First-principles data

We ran r²SCAN+rVV10 shifted to the HSE06 gap on C10H10AgF6N4PS (space group No. 18) and found that its direct-transition absorption onset at α = 1 × 10⁴ cm⁻¹ is 4.05 eV, its computed optical absorption onset relative to E_g is 0.03 eV, its direct-transition absorption onset at α = 10 × 10⁴ cm⁻¹ is 4.31 eV, its coefficient of direct absorption for 589 nm light is 0.00 per μm and its limiting efficiency of a 0.5-micrometre-thick solar cell based on the direct absorption spectrum is 0.0 %.
When Sr2Cd(BO3)2 (space group No. 12) is calculated with r²SCAN shifted to the HSE06 gap, the direct-transition absorption onset at α = 1 × 10⁴ cm⁻¹ is 5.82 eV, the computed optical absorption onset relative to E_g is 0.87 eV, the direct-transition absorption onset at α = 10 × 10⁴ cm⁻¹ is 6.88 eV, the coefficient of direct absorption for 589 nm light is 0.00 per μm and the limiting efficiency of a 0.5-micrometre-thick solar cell based on the direct absorption spectrum is 0.0 %.
We ran r²SCAN+U shifted to the HSE06 gap on CaMnP2O7 (space group No. 2) and found that its direct-transition absorption onset at α = 1 × 10⁴ cm⁻¹ is 6.40 eV, its computed optical absorption onset relative to E_g is 0.60 eV, its direct-transition absorption onset at α = 10 × 10⁴ cm⁻¹ is 8.00 eV, its coefficient of direct absorption for 589 nm light is 0.00 per μm and its limiting efficiency of a 0.5-micrometre-thick solar cell based on the direct absorption spectrum is 0.0 %.
When Cs2SiTeSeS (space group No. 12) is calculated with r²SCAN+rVV10 shifted to the HSE06 gap, the direct-transition absorption onset at α = 1 × 10⁴ cm⁻¹ is 3.32 eV, the computed optical absorption onset relative to E_g is 0.31 eV, the direct-transition absorption onset at α = 10 × 10⁴ cm⁻¹ is 3.91 eV, the coefficient of direct absorption for 589 nm light is 0.00 per μm and the limiting efficiency of a 0.5-micrometre-thick solar cell based on the direct absorption spectrum is 2.1 %.